DFT results

Q: What does DFT (r2SCAN) give for a C dangling bond (backed by three Si, a C adatom over a second-layer C) with added H near the interface of SiO2 on the polar faces of 4H-SiC (d = 0.4 Å into a-SiO<sub>2</sub> from interface 1, 4H-SiC(0001) Si face / a-SiO<sub>2</sub>) (remark: one site in one model; one charge is only metastable; a lower structure may be missing; the same calculation in HSE06 missed its lab check)?
A: The thermodynamic transition level ε(+1/0) relative to the 4H-SiC valence band maximum is -0.37 eV.